We ran PBE on Pt3PdGe2Si2 in Pm, #6 and found that its density of states within about 0.4 eV of the Fermi level is 0.274 states/eV per atom.
We ran MACE-MPA-0 (machine-learned potential) on a neutral Mg vacancy (site 2 of 2) in Mg3ZnS4 in Cmmm (32-atom cell, from the pure elements) and found that its formation energy is 4.62 eV.
When Nb_{Ti} in rutile titanium dioxide (1 of 8 replaced) is calculated with PBE, the substitution energy is 1.26 eV.
We ran PBE+D3(BJ) on neutral H_{i} in 3C-silicon carbide in F-43m, #216 (C-rich limit, 32-atom supercell) (remark: doubtful: it includes the strain energy of another functional's geometry) and found that its formation energy is 2.53 eV.
We ran PBEsol on the (110) surface of Cs2TiCl4Br2 in Imm2 (18.0 Å film) and found that its mean distance to the nearest neighbour is 2.655 Å, its distance between the film's outermost nuclei is 15.03 Å and its shortest distance between two atoms is 2.313 Å.
We ran r²SCAN+rVV10 on KP2 in Fd-3m (remark: doubtful: it includes the strain energy of another functional's geometry) and found that its formation energy is 0.08 eV/atom.
When Hf2ZrS6 in R-3, #148 is calculated with HSE06@PBE, the calculated band gap is 1.72 eV.
When neutral Va_{Ni} (next to 4 Ni, 4 Pd and 4 Pt) in FePtPd2Ni4 in P4mm, #99 (32-site supercell) is calculated with r2SCAN, the density of states within about 0.4 eV of the Fermi level is 0.866 states/eV per atom, the spin polarisation near the Fermi level is -60.89 %, the net spin moment of the cell is 28.56 μB and the largest spin moment on one atom is 3.263 μB.
We ran PW91 on a neutral W-on-Si antisite (site 1 of 2) in WSiC2 in P3m1 (32-atom cell, from the pure elements) (remark: doubtful: it includes the strain energy of another functional's geometry) and found that its formation energy is 2.37 eV.
When W2Nb2AsP3 in Fmm2 is calculated with PBEsol, the density of states within about 0.4 eV of the Fermi level is 0.391 states/eV per atom.
We ran r2SCAN on neutral N_{C} in TiNbCN in P-1, #2 (32-atom cell, μ_i = μ_i(pure element)) and found that its formation energy is -1.28 eV.
We ran MACE-MPA-0 (machine-learned potential) on MgTaNbO6 in P-42_1m, #113 and found that its lowest optical phonon at the zone centre (negative if imaginary) is -69.54 cm⁻¹.
We ran PBEsol on Ga substituting for Sn in Cu2FeSnS4 in Fmm2 (1 in 4) (remark: doubtful) and found that its net spin moment of the cell is 0.114 μB and its largest spin moment on one atom is 2.921 μB.
When the (100) facet of In2GaP3 in Imm2, #44 (6.0 Å thin film) is calculated with HSE06@PBE, the calculated smallest direct gap is 1.607 eV.
We ran PBE0@PBE on the (010) facet of α-lead fluoride in Pnma, #62 (7.7 Å thin film) and found that its calculated band gap is 6.44 eV. Experimentally, bulk PbF2 (phase not stated) has a band gap of 5.8 eV (300 K).
When neutral Se_{Sb} in SbInSe2Te in R3m, #160 (35-site supercell) is calculated with PBE+D3(BJ) (remark: doubtful), the net spin moment of the cell is 0.455 μB and the largest spin moment on one atom is 0.066 μB.